Calculated properties

[r²SCAN+rVV10] a-Al₂SiO₅, reaction Si-O + HCl → Si-Cl + H-O of one molecule with one Si-O bond, single site picked for low TS energy, d(Si–O) = 1.57 Å, attacked Si coordination 4 O, leaving O coordination 1 Si + 1 Al, ∠Si–O–Al = 134° (remark: barely checked against measurements; a learned potential made the glass; probably about 0.2 eV too low, to judge by coupled cluster on molecules; the search is unsure in glasses with a metal; the attacked bond doesn't fully break; includes a lasting rearrangement of the glass): barrier height ΔE‡ relative to the infinitely separated molecule and glass = 0.87 eV
[rev-vdW-DF2 on r²SCAN+rVV10 geometries] SiN:H (Si-rich, amorphous, H content 13 at.%, model Si₅₂N₅₆H₁₆), reaction Si-H + HBr → Si-Br + H2 of one molecule with one Si-H bond, attacked site SiH_1N_2Si_1, representative 1.48 Å bond, leaving H bound to 1 Si (remark: barely checked against measurements; the glass is a bond-switching model; probably about 0.2 eV too low, to judge by coupled cluster on molecules; the highest of 3 saddles; a higher saddle may lie on the way): barrier height ΔE‡ relative to the infinitely separated molecule and glass = 1.76 eV
[r²SCAN+rVV10] a-HfSiO₄, reaction Hf-O + H2S → Hf-SH + H-O of one molecule with one Hf-O bond, one representative bond, d(Hf–O) = 2.06 Å, forming ∠Hf–O–Hf = 111° and 115°, attacked Hf bound to 6 O, leaving O to 3 Hf (remark: barely checked against measurements; a learned potential made the glass; other bonds change too; probably about 0.2 eV too low, to judge by coupled cluster on molecules; the search is unsure in glasses with a metal; the attacked bond doesn't fully break): barrier height ΔE‡ relative to the infinitely separated molecule and glass = 1.46 eV, E_act with respect to the molecule's most favorable state next to the bond = 0.68 eV
[HSE06-D3(BJ)//r²SCAN+rVV10 with a CCSD(T) cluster correction] amorphous SiO₂ surface with 4.1 fluorine atoms per square nanometer, etch step (*O)SiF3 + HF(g) + NH3(g) → *OH + NH3(g) + SiF4(g) (HF breaking the last Si-O back bond, with NH3 as the proton's relay; once the site has reacted with 2 HF), at the Si atom initially coordinated to three F at 1.56, 1.57 and 1.57 Å and one O at 1.60 Å, breaking the 1.60 Å bond, 1.45 nm² supercell (remark: r2SCAN+rVV10 missed its lab check on barriers; a barrierless path may exist; a higher saddle may lie on the way; one patch of a glass that a learned potential made; one site of one small amorphous model; the saddle covers only a later part of the step; the surface is metastable, as it has a lower form): ETS (relative to separated reactants) = -0.51 eV